Computed values

| crystal | space group | system | theory | remark | result | experimental value |
|---|---|---|---|---|---|---|
| monoclinic InGaPSb | Cm | - | DFT (PBEsol) | - | mean distance from P to its 4 nearest neighbours 2.520 Å | - |
| (100) tetragonal Cu2As surface | P4/nmm | 3.7 Å thick film | DFT (PBE) | - | density of states within about 0.2 eV of the Fermi level 0.780 states/eV per atom | - |
| SnO2 | P63mc | sheet, 5 layers | r²SCAN+D3(BJ) | doubtful | electron affinity 6.28 eV | SnO2 (P42/mnm): electron affinity = 4.3 eV |
| β-tin Si | I41/amd | Ga substituting for Si, 1 in 32 | MACE-MPA-0 (machine-learned potential) | - | substitution energy 0.18 eV | - |
| L12 AuAg3 | - | Ga_Au defect, substitution level 1/8 | r2SCAN meta-GGA | - | density of states within about 0.4 eV of the Fermi level 0.264 states/eV per atom | - |
| Bi2TeSe | R-3m | (11-20) surface, 9.4 Å film | PET-OMat-S (machine-learned potential) | - | surface energy 0.22 J/m² | - |
| (100) alpha-CdSO4 surface | - | 9.9 Å thick film | HSE06@PBE | - | calculated band gap 4.56 eV | - |
| monoclinic Si6GeC5 | Pm | - | r2SCAN meta-GGA | doubtful: it includes the strain energy of another functional's geometry | energy of mixing from SiGe and SiC in the Pm structure -52.66 meV/atom | - |
| Pt2SeTe3 | Cm | - | DFT (PBEsol) | - | calculated band gap 0.00 eV | - |
| orthorhombic WNbO4 | Cmmm | - | DFT (PBE) | - | density of states within about 0.4 eV of the Fermi level 0.443 states/eV per atom | - |
| monoclinic Li3Ga2AlO6 | C2/m | - | SevenNet-0 (machine-learned potential) | - | volume 8.9 Å³ per atom | - |
| (001) cubic AlN surface | Fm-3m | 22.2 Å thick film | HSE06+D3(BJ) | - | ionization energy 5.28 eV | AlN (P63mc): ionisation energy = 9.5 eV (air-exposed epitaxial film, unchanged after sputter and anneal, synchrotron ARUPS) |
| (001) orthorhombic HfO2 surface | Pbca | 15.3 Å thick film | DFT-LDA | - | ionization energy 7.59 eV | - |
| rhombohedral Cd2AlNbS6 | R3 | neutral Cd_i defect, calculated in a cell of 30 atoms | DFT (PBEsol) | - | calculated widest gap near the Fermi level 0.942 eV; calculated gap between filled and empty levels 0.000 eV | - |
| (010) orthorhombic W3SiGe5 surface | Fmm2 | 7.1 Å thick film | MACE-MPA-0 (machine-learned potential) | - | surface energy 1.24 J/m² | - |
| (110) AlAs surface | - | 10.1 Å thick film | vdW-DF-C09 | - | electron affinity 4.46 eV | AlAs (zincblende, F-43m): electron affinity = 3.5 eV (298 K) |
| In2SeS | R3m | P substituting for S (site 1 of 2), 1 in 8 | r²SCAN+rVV10 | doubtful: it includes the strain energy of another functional's geometry | substitution energy 2.03 eV | - |
| CdHg2STe2 | P3m1 | - | Stillinger-Weber (force field) | - | volume 30.6 Å³ per atom | - |
| (100) orthorhombic TiTaN surface | Cmmm | 7.0 Å thick film | DFT (PBEsol) | doubtful: it includes the strain energy of another functional's geometry | surface energy 2.70 J/m² | - |
| cubic Li4Zn4AsP3 | P-43m | - | HSEsol | - | calculated band gap 1.44 eV | - |
| ZrTiSe2Te2 | - | neutral Se-on-Te antisite (next to 1 Ti and 2 Zr) in a sheet, 36-atom cell, from the pure elements | DFT (PBE) | - | formation energy -0.64 eV | - |
| ordered Sb2Se1.5Te1.5 | - | S_Te defect (site 3 of 3) in a sheet, substitution level 1/6 | DFT-LDA | - | electron affinity 4.80 eV | - |
| rhombohedral SiC4 | R3m | neutral V_C defect (site 1 of 8), calculated in a cell of 40 atoms | DFT (PBE) | doubtful | net spin moment of the cell 0.124 μB; largest spin moment on one atom 0.024 μB | - |
| rock-salt SiC | Fm-3m | B substituting for C, 1 in 27 | DFT (PBE) | doubtful: it includes the strain energy of another functional's geometry | substitution energy 0.97 eV | - |